PBEsol+SOC predicts that Au5Mn [P-62m, No. 189] (pressurized to 3 GPa) has a calculated band gap of 0.00 eV.
HISS gives NaMg4SbBi2 [P4/mmm, No. 123] a calculated band gap of 0.93 eV.
HSE06 hybrid DFT gives GeC [R-3m, No. 166] (biaxial ε_∥ = +3%, (10-10) plane) a calculated band gap of 1.01 eV.
r²SCAN+rVV10 gives WMnFeAl [F-43m] (+2% biaxial strain in the (001) plane, other dimensions held) a calculated band gap of 0.00 eV.
HSE06 hybrid DFT predicts that hexagonal TaB2 (biaxial ε_∥ = -1.2%, (10-10) plane) has a calculated band gap of 0.00 eV. In the lab, unstrained TaB2 (P6/mmm) shows a band gap of 0 eV (metallic, no gap).
r2SCAN meta-GGA gives Y2ScN3 [Immm, No. 71] a calculated band gap of 0.51 eV.
HSE06 hybrid DFT gives rock salt CaO (biaxial ε_∥ = -1%, (110) plane) a calculated band gap of 5.21 eV. In the lab, unstrained CaO (Fm-3m) shows a band gap of 6.9 eV (direct, from optical data).
DD-PBE0 predicts that InMgRbCl6 [P312, No. 149] has a calculated band gap of 7.31 eV.
WC gives YBa [P6_3/mmc, No. 194] a calculated band gap of 0.00 eV.
TASK predicts that CaZn3Se4 [P-43m] has a calculated band gap of 2.87 eV.
DD-RSH-CAM gives NaIF6 [R-3] a calculated band gap of 7.32 eV.
HSE06 hybrid DFT gives TiPbF6 [Fm-3m, No. 225] a calculated band gap of 5.41 eV.
r2SCAN meta-GGA predicts that Cu4BP [P4/mmm, No. 123] (constrained to the Ni4BP lattice) has a calculated band gap of 0.00 eV.
HSE06+D3(BJ) gives CuZnCl3 [Cmc21] a calculated band gap of 3.24 eV.
HSE06 hybrid DFT gives TaLuO4 [Cmc2_1, No. 36] a calculated band gap of 5.18 eV.
HSE06 hybrid DFT gives K2PbSnP2 [P3m1] a calculated band gap of 1.07 eV.